DFT results

SiMe2Cl2 adsorbed on Ir(111), with a quarter layer of O in fcc hollows (2×2), coverage 0.98 per nm², intact; rev-vdW-DF2 (remark: at best metastable, as a reacted form is lower in r2SCAN+rVV10); shortest bond from adsorbate Cl to surface Ir 2.59 Å